Calculated properties

Within r²SCAN, Ti$_5$Zn$_2$In in I4/mmm, tetragonal is found to have a number of electrons in occupied 3d states per Ti atom of 3.0, a mean energy of the filled titanium 3d states measured from the Fermi level of -1.28 eV, a number of electrons in occupied 3d states per Zn atom of 9.9, a mean energy of the filled zinc 3d states measured from the Fermi level of -7.25 eV, a number of electrons in occupied 5s states per In atom of 1.2 and a mean energy of the filled indium 5s states measured from the Fermi level of -6.38 eV. Rb$_2$BeSnTe$_4$ in Fddd, orthorhombic was studied in r2SCAN+rVV10, where its number of electrons in occupied 4p states per Rb atom equals 6.0, its rubidium 4p band centre (filled states only, valence band top at zero) equals -11.42 eV, its number of electrons in occupied 5s states per Sn atom equals 1.3, its tin 5s band centre (filled states only, valence band top at zero) equals -7.80 eV, its number of electrons in occupied 5p states per Sn atom equals 2.3 and its number of electrons in occupied 5s states per Te atom equals 1.7. MnNi2AuN in P4/mmm was studied in r²SCAN, where its number of electrons in occupied 3d states per Mn atom equals 5.4, its mean energy of the filled manganese 3d states measured from the Fermi level equals -3.28 eV, its number of electrons in occupied 3d states per Ni atom equals 8.8, its mean energy of the filled nickel 3d states measured from the Fermi level equals -1.71 eV, its number of electrons in occupied 5d states per Au atom equals 9.7 and its mean energy of the filled gold 5d states measured from the Fermi level equals -4.97 eV. Bi$_2$PaMoO$_8$ in Cmmm, orthorhombic was studied in r²SCAN, where its number of electrons in occupied 6s states per Bi atom equals 1.8, its bismuth 6s band centre (filled states only, valence band top at zero) equals -9.23 eV, its number of electrons in occupied 6p states per Bi atom equals 1.2, its bismuth 6p band centre (filled states only, valence band top at zero) equals -5.27 eV, its number of electrons in occupied 6d states per Pa atom equals 1.5 and its protactinium 6d band centre (filled states only, valence band top at zero) equals -4.89 eV. Within r²SCAN, KLiMgO2 in C2/m is found to have a number of electrons in occupied 3p states per K atom of 6.0, a potassium 3p band centre (filled states only, valence band top at zero) of -12.49 eV, a number of electrons in occupied 2p states per O atom of 5.5 and an oxygen 2p band centre (filled states only, valence band top at zero) of -0.93 eV. Within r2SCAN+rVV10, KTlTe$_5$ in Cm, monoclinic is found to have a number of electrons in occupied 3p states per K atom of 6.0, a mean energy of the filled potassium 3p states measured from the Fermi level of -14.46 eV, a number of electrons in occupied 6s states per Tl atom of 1.9, a mean energy of the filled thallium 6s states measured from the Fermi level of -5.38 eV, a number of electrons in occupied 6p states per Tl atom of 1.1 and a number of electrons in occupied 5s states per Te atom of 1.9. Within r²SCAN, Eu$_2$O$_2$Br in C2/m, monoclinic is found to have a number of electrons in occupied 5d states per Eu atom of 1.1, a mean energy of the filled europium 5d states measured from the Fermi level of -4.03 eV, a number of electrons in occupied 4f states per Eu atom of 6.5, a mean energy of the filled europium 4f states measured from the Fermi level of -0.66 eV, a number of electrons in occupied 2p states per O atom of 4.8 and a mean energy of the filled oxygen 2p states measured from the Fermi level of -3.52 eV. AgCrF$_6$ in P$\bar{1}$, triclinic was studied in r2SCAN+U, where its number of electrons in occupied 4d states per Ag atom equals 9.3, its silver 4d band centre (filled states only, valence band top at zero) equals -2.25 eV, its number of electrons in occupied 3d states per Cr atom equals 3.7, its chromium 3d band centre (filled states only, valence band top at zero) equals -3.47 eV, its number of electrons in occupied 2p states per F atom equals 5.5 and its fluorine 2p band centre (filled states only, valence band top at zero) equals -3.40 eV. Sc$_5$Ir$_6$Ga in Immm, orthorhombic was studied in r²SCAN, where its number of electrons in occupied 3d states per Sc atom equals 1.9, its mean energy of the filled scandium 3d states measured from the Fermi level equals -3.18 eV, its number of electrons in occupied 5d states per Ir atom equals 8.1, its mean energy of the filled iridium 5d states measured from the Fermi level equals -3.22 eV, its number of electrons in occupied 4s states per Ga atom equals 1.2 and its mean energy of the filled gallium 4s states measured from the Fermi level equals -7.79 eV. Ba$_2$ScTiS$_6$ in R$\bar{3}$m, rhombohedral was studied in r²SCAN, where its number of electrons in occupied 5p states per Ba atom equals 6.0, its mean energy of the filled barium 5p states measured from the Fermi level equals -12.46 eV, its number of electrons in occupied 3d states per Sc atom equals 1.8, its number of electrons in occupied 3d states per Ti atom equals 2.6, its number of electrons in occupied 3p states per S atom equals 4.9 and its mean energy of the filled sulfur 3p states measured from the Fermi level equals -2.03 eV. Within r²SCAN, pentacopper silicide (Cu$_5$Si) in P$\bar{6}$2m, hexagonal is found to have a number of electrons in occupied 3d states per Cu atom of 9.8, a mean energy of the filled copper 3d states measured from the Fermi level of -3.48 eV, a number of electrons in occupied 3p states per Si atom of 3.5 and a mean energy of the filled silicon 3p states measured from the Fermi level of -4.65 eV. AcBeBrF$_4$ in C2/m, monoclinic was studied in r²SCAN, where its number of electrons in occupied 2p states per F atom equals 5.5 and its fluorine 2p band centre (filled states only, valence band top at zero) equals -5.05 eV.